a Nb(100) slab (top layer Nb, then Nb) was studied in r2SCAN, where its mean in-plane tensile surface stress equals 0.9 N/m. Within r2SCAN, a tetragonal Al4Cu3Co(001) slab (P4/mmm, No. 123) (top layer half a plane of Cu, then Al, Cu, Al and Co) is found to have a mean in-plane tensile surface stress of 1.1 N/m. The (100) surface of Ni2CuZn3 (P4/mmm) (ending in half a plane of Zn over Ni2Cu) was studied in r2SCAN, where its mean in-plane tensile surface stress equals 1.7 N/m. an orthorhombic ThP7(010) slab (P212121, No. 19) (top layer P, then half a plane of P and 3 P) was studied in r2SCAN, where its mean in-plane tensile surface stress equals 1.1 N/m. an orthorhombic IrSnCuS4(101) slab (Imma, No. 74) (top layer half a plane of Sn, then Cu) was studied in r2SCAN, where its mean in-plane tensile surface stress equals 0.0 N/m. a cubic SnAuMgLi(100) slab (F-43m, No. 216) (top layer half a plane of MgSn, then LiAu) was studied in r2SCAN, where its mean in-plane tensile surface stress equals 2.1 N/m. an orthorhombic Cr2B3(010) slab (Cmcm, No. 63) (top layer Cr, then B) was studied in r2SCAN, where its mean in-plane tensile surface stress equals 1.7 N/m. a monoclinic CaGeP2O8(100) slab (C2/c, No. 15) (top layer half a plane of Ca, then O) was studied in r2SCAN, where its mean in-plane tensile surface stress equals -1.0 N/m. Within r2SCAN+rVV10, the (110) surface of C22H20CuN4O6 (P-1) (ending in H (out of C2H) over 2 H (out of C2H3), C (out of CH2), H (out of OH2), OH (out of OH2), C, C, H, O, 2 H (out of CH2), C2H (out of C2H3), C2H, 2 C (out of C2H) and CN) is found to have a mean in-plane tensile surface stress of -0.1 N/m. Within r2SCAN, a rhombohedral Ag6BaF12(10-11) slab (R-3m, No. 166) (top layer Ag (out of AgF2), then 2 F (out of AgF2) and 2 F) is found to have a mean in-plane tensile surface stress of 1.0 N/m. The (10-10) surface of SrIn3 (P63/mmc) (ending in 2 In over In) was studied in r2SCAN, where its mean in-plane tensile surface stress equals -0.8 N/m. Within r2SCAN, the (001) surface of Zr4GeSi (P4/mcc) (ending in half a plane of GeSi over 4 Zr) is found to have a mean in-plane tensile surface stress of 1.5 N/m. an orthorhombic CoGe2(201) slab (Cmce, No. 64) (top layer Ge, then Co2Ge2) was studied in r2SCAN, where its mean in-plane tensile surface stress equals 2.1 N/m. a tetragonal Ni2CaGe2(101) slab (I4/mmm, No. 139) (top layer half a plane of Ca, then Ni) was studied in r2SCAN, where its mean in-plane tensile surface stress equals 0.5 N/m. a beta-TiLi2O3(001) slab (C2/c, No. 15) (top layer half a plane of Li, then 3 O) was studied in r2SCAN, where its mean in-plane tensile surface stress equals -1.5 N/m. an orthorhombic CrCoO4(112) slab (Cmcm, No. 63) (top layer O, then O, O and CrO) was studied in r2SCAN+U, where its mean in-plane tensile surface stress equals 0.6 N/m.